Computed values

LaScPd₆ [P4/mmm], neutral scandium on the lanthanum site, 32-atom simulation cell, with respect to the elemental phases / OFR2 (remark: doubtful: it includes the strain energy of another functional's geometry) / defect formation energy: 0.10 eV
SrSe₂ [C2/c], neutral native strontium interstitial, 24-atom supercell, Se-rich conditions / optB88-vdW (remark: doubtful: it includes the strain energy of another functional's geometry) / defect formation energy: 2.94 eV
MgRh₃B [Amm2], neutral magnesium vacancy, 30-atom simulation cell, with respect to the elemental phases / WC (remark: doubtful: it includes the strain energy of another functional's geometry) / defect formation energy: 2.53 eV
ZrPtS₃Te [P3m1], neutral sulfur on the tellurium site, 24-atom simulation cell, with respect to the elemental phases / N12 (remark: doubtful: it includes the strain energy of another functional's geometry) / defect formation energy: -0.17 eV
La2Ir4ZnGe3 [P-4m2], neutral La vacancy, 30-atom cell, from the pure elements / r2SCAN meta-GGA / defect formation energy: 4.59 eV
ordered TaW₂.₅Mo₀.₅ [Pbam], neutral tungsten vacancy (site 2 of 3), 32-atom simulation cell, with respect to the elemental phases / rev-vdW-DF2 (remark: doubtful: it includes the strain energy of another functional's geometry) / defect formation energy: 4.76 eV
K3Ta2FeO9 [P-3m1], neutral O vacancy (next to 1 Fe and 1 Ta), 30-atom cell, from the pure elements / r2SCAN+rVV10 (remark: doubtful: it includes the strain energy of another functional's geometry) / defect formation energy: 1.16 eV
Ba₂Cd₂As₃ [C2/m], neutral arsenic vacancy (8-fold site), 42-atom simulation cell, with respect to the elemental phases / r2SCAN+D4 / defect formation energy: 1.97 eV
ordered MoS₀.₇₅Se₀.₇₅Te₀.₅ [Cm], neutral sulfur vacancy (site 3 of 3), 24-atom simulation cell, with respect to the elemental phases / r2SCAN+D3(BJ) / defect formation energy: 3.58 eV
Ca₅GaGe₂ [I4/mcm], neutral germanium on the gallium site, 32-atom simulation cell, with respect to the elemental phases / HSE06 hybrid DFT (remark: doubtful: it includes the strain energy of another functional's geometry) / defect formation energy: -0.87 eV
MgCdZnO₃ [P6₃mc], neutral cadmium vacancy, 48-atom simulation cell, with respect to the elemental phases / MACE-MPA-0 (machine-learned potential) / defect formation energy: 3.51 eV
Pb6S2Se3Te [P-1], neutral Pb vacancy (next to 2 S, 3 Se and 1 Te), 36-atom cell, from the pure elements / SevenNet-l3i5 (machine-learned potential) / defect formation energy: 1.13 eV